Calculated properties

Calculations on monoclinic Ge₃Se₄ (C2/m, #12) with r²SCAN yield a unscreened plasma energy of free electrons of 3.34 eV, a least unscreened plasma energy over polarisations of 3.06 eV, a lowest plasmon of 18.15 eV, a sunlight absorbed by an opaque piece of 56 %, a daylight through a 10 nm film of 30 % and a width of hyperbolic range of 0.00 eV.
With r²SCAN, we obtain for Ba4Mg6F19 (I23) a unscreened plasma energy of free electrons of 1.56 eV, a lowest plasmon of 1.19 eV, a width of clear window above plasmon of 8.66 eV, a sunlight absorbed by an opaque piece of 86 %, a daylight through a 10 nm film of 93 % and a mean interband ε2 from 800 to 2500 nm of 1.5.
Calculations on tetragonal Zr₅BN₄ (I4/m, #87) with r²SCAN yield a unscreened plasma energy of free electrons of 5.72 eV, a least unscreened plasma energy over polarisations of 5.28 eV, a lowest plasmon of 14.35 eV, a plasmonic quality −ε1/ε2 at 633 nm of 0.47, a sunlight absorbed by an opaque piece of 40 % and a daylight through a 10 nm film of 57 %.
Calculations on orthorhombic La₂GeSi₃ (Pmm2, #25) with r²SCAN yield a unscreened plasma energy of free electrons of 5.25 eV, a least unscreened plasma energy over polarisations of 3.76 eV, a lowest plasmon of 13.81 eV, a plasmonic quality −ε1/ε2 at 633 nm of 0.59, a sunlight absorbed by an opaque piece of 36 % and a daylight through a 10 nm film of 30 %.